[LDA] Hf2TiCrN4 (Pmm2), biaxially strained by -0.8% in the (100) plane: theoretical energy gap = 0.00 eV
[DD-RSH-CAM] mercury(I) iodide (I4/mmm), at a pressure of 0.5 GPa: theoretical minimum direct band gap = 2.690 eV
[r²SCAN] IrRh2Pt12 (I4/m), at a pressure of 10 GPa: reflectance at 589 nm = 78.14 %, real part of the complex refractive index at 589 nm = 2.133, extinction coefficient at 589 nm = 5.406, real part of the complex refractive index at 193 nm = 1.013, extinction coefficient at 193 nm = 1.468
[DD-RSH-CAM] C6H6In2F2O4 (P-1): theoretical energy gap = 5.89 eV